Simulation summary

crystal; space group; case; functional; remark; result
Sr2MgRh4Ge3; C222, orthorhombic; Ge-site Al (4-fold site), 1 in every 9 substituted; PET-OMat-S (machine-learned potential); -; substitution energy E_sub -0.03 eV
Ba2SrMnO6; Fm-3m, cubic; -; SevenNet-l3i5 (machine-learned potential); -; cell volume per atom 16.0 A^3/atom
CdHgZn2Se4; Pmm2; In substituting for Hg, 1 in 4; PBEsol; -; "computed largest energy gap near the Fermi level 0.280 eV; computed E_LUMO − E_HOMO 0.000 eV"
CaAu2In; P6_3/mmc, hexagonal; -; PBEsol; -; bulk modulus B_0 82 GPa
SrAu5Ga; I-4m2, tetragonal; -; PBEsol; without LO-TO splitting; highest-frequency Γ mode without LO–TO splitting 177 cm^-1
LaAlSe2; Pmc21; -; PBEsol; -; cell volume per atom 23.9 A^3/atom
YRhBC; P4/nmm, tetragonal; C-site Si, 1 in every 8 substituted; r2SCAN; -; mean density of states in a window of roughly ±0.4 eV centred on E_F 0.303 states/eV per atom
AuNi3In; C2/m, monoclinic; -; SevenNet-0 (machine-learned potential); -; Debye temperature from elastic constants 198.1 K